Task: estimate the DFT-PBE result for Ti2Cr2Ni4Si7 (#139).
Answer: E_form -0.49 eV atom⁻¹

Q: What does PET-OMat-S (machine-learned potential) give for Ni5In4Sn (Cm)?
A: The E_form is -0.03 eV atom⁻¹.

Q: What does DFT-PBE give for L11 NiCu (R-3m)?
A: The E_form is 0.01 eV atom⁻¹.

Q: What does DFT-PBEsol give for YAgSn (#189)?
A: The E_form is -0.67 eV atom⁻¹.

Q: What does DFT-PBE give for In2AlN3 (#164)?
A: The E_form is -0.07 eV atom⁻¹.

Task: estimate the PET-OMat-S (machine-learned potential) result for Ta2VC3 (#174).
Answer: E_form -0.08 eV atom⁻¹

Q: What does DFT-r2SCAN give for InAl3O6 (#146)?
A: The E_form is -2.94 eV atom⁻¹.

Task: estimate the DFT-r2SCAN result for Hf5CN4 (#87).
Answer: E_form -1.87 eV atom⁻¹

Task: estimate the MACE-MPA-0 (machine-learned potential) result for LaEuO3 (#156).
Answer: E_form -3.22 eV atom⁻¹

Q: What does DFT-PBE give for AlNbTe2 (#164)?
A: The E_form is -0.09 eV atom⁻¹.

Q: What does DFT-PBE give for Si2ZrTiO8 (#25) (remark: doubtful: it includes the strain energy of another functional's geometry)?
A: The E_form is -2.56 eV atom⁻¹.

Task: estimate the WC result for RbO (#194).
Answer: E_form -1.15 eV atom⁻¹
When Rb2O2 (Immm) is measured, the formation enthalpy is -472 kJ/mol (298 K).

Q: What does SevenNet-l3i5 (machine-learned potential) give for Pb2LaNbO6 (#25)?
A: The E_form is -2.16 eV atom⁻¹.

Task: estimate the DFT-r2SCAN result for Pb3CdS4 (#166) (remark: doubtful: it includes the strain energy of another functional's geometry).
Answer: E_form -0.66 eV atom⁻¹

Task: estimate the DFT-PBEsol result for RhCo2 (#164) (remark: doubtful: it includes the strain energy of another functional's geometry).
Answer: E_form 0.10 eV atom⁻¹

Task: estimate the RPBE result for Au4Cu (R-3m).
Answer: E_form 0.00 eV atom⁻¹

Q: What does DFT-PBEsol give for MoSi2C3 (#156)?
A: The E_form is 0.12 eV atom⁻¹.

Task: estimate the PBE+D3(BJ) result for Ca2CuBiO4 (#123) (remark: doubtful: it includes the strain energy of another functional's geometry).
Answer: E_form -1.62 eV atom⁻¹

Task: estimate the PBE+U result for Ruddlesden–Popper Sr2FeO3F.
Answer: E_form -2.91 eV atom⁻¹

Q: What does SevenNet-l3i5 (machine-learned potential) give for Ta5VN6 (P-62m)?
A: The E_form is -1.19 eV atom⁻¹.

Q: What does DFT-PBEsol give for Ga3PAsSb (#8) (remark: doubtful: it includes the strain energy of another functional's geometry)?
A: The E_form is -0.22 eV atom⁻¹.

Q: What does DFT-PBEsol give for Sb2Ga3P5 (#160)?
A: The E_form is -0.06 eV atom⁻¹.

Q: What does TPSS give for In2Al2As3Sb (Pm)?
A: The E_form is -0.26 eV atom⁻¹.

Task: estimate the LAK result for TaSi3C2Ge2 (#6) (remark: doubtful: it includes the strain energy of another functional's geometry).
Answer: E_form 0.35 eV atom⁻¹

Q: What does TPSS give for Ba2CdHgTe4 (#31) (remark: doubtful: it includes the strain energy of another functional's geometry)?
A: The E_form is -1.04 eV atom⁻¹.

Task: estimate the DFT (LDA) result for TiGeS3Se (#156) (remark: doubtful: it includes the strain energy of another functional's geometry).
Answer: E_form -0.96 eV atom⁻¹

Q: What does WC give for Ni2Ge3 (#164) (remark: doubtful: it includes the strain energy of another functional's geometry)?
A: The E_form is -0.12 eV atom⁻¹.

Q: What does DFT-PBEsol give for Ba2HfPbO6 (#123)?
A: The E_form is -2.58 eV atom⁻¹.

Task: estimate the LAK result for In3Ga2P4As (#160) (remark: doubtful: it includes the strain energy of another functional's geometry).
Answer: E_form -0.47 eV atom⁻¹

Task: estimate the PET-MAD-S 1.6+D3(BJ) (machine-learned potential) result for Sn4Se5S3 (#156).
Answer: E_form -0.49 eV atom⁻¹

Task: estimate the MACE-MPA-0 (machine-learned potential) result for lithium gallium disulfide (#160).
Answer: E_form -0.86 eV atom⁻¹

Task: estimate the DFT-PBEsol result for VNbSe4 (P21/c) (spins ferromagnetic).
Answer: E_form -0.65 eV atom⁻¹